Simulation summary

When the (100) surface of GeSiO₄ (space group #113) (d_slab = 8.6 Å) is calculated with vdW-DF-C09, the electron affinity is 5.61 eV. We ran HSE06 hybrid DFT on a sheet of 2H-SnS2 (space group P-3m1) (4 layers) and found that its electron affinity is 5.00 eV. Measurements on SnS2 (P-3m1) find an electron affinity of 4.16 eV (single crystal, 300 K, slight surface contamination, possible band bending, XPS and IPES). We ran r2SCAN+D3(BJ) on the (010) surface of Ga₂GeSiO₇ (space group #8) (d_slab = 8.1 Å) and found that its electron affinity is 4.83 eV. When the (10-10) surface of wurtzite BP (space group P63mc) (11.0 Å film) is calculated with DFT (PBEsol), the electron affinity is 4.54 eV. When a 2D sheet of InTe (indium telluride) (space group #160) (1-layer) is calculated with PBE+D3(BJ), the electron affinity is 3.85 eV. We ran r2SCAN meta-GGA on the (110) surface of SnPbS2 (space group P4/mmm) (8.7 Å film) and found that its electron affinity is 3.44 eV. We ran DFT-LDA on the (100) surface of orthorhombic YAlO₃ (d_slab = 8.0 Å) and found that its electron affinity is 3.09 eV. We ran rVV10 on the (010) surface of orthorhombic BaCl2 (space group Pnma) (9.4 Å film) and found that its electron affinity is 2.11 eV. When the (110) surface of beta-Y₂Si₂O₇ (space group #12) (d_slab = 16.1 Å) is calculated with DFT-LDA, the electron affinity is 2.25 eV. When the (112̄0) surface of NaKCl₂ (sodium potassium chloride) (space group #166) (d_slab = 6.4 Å) is calculated with revPBE, the electron affinity is 1.52 eV. We ran DFT (PBE) on the (110) surface of Ge₂Si₃ (space group #12) (7.7 Å slab, dangling bonds saturated with H) and found that its electron affinity is 3.32 eV. When a sheet of HfSSe (space group P3m1) (1 layer) is calculated with HSE06@PBE (remark: doubtful: the k-mesh, or the interpolation on it, may be too coarse), the electron affinity is 4.63 eV.